DFT results

Q: What does HISS give for Cd5S2Se2Te (R3m)?
A: The calculated bandgap energy is 0.0 eV.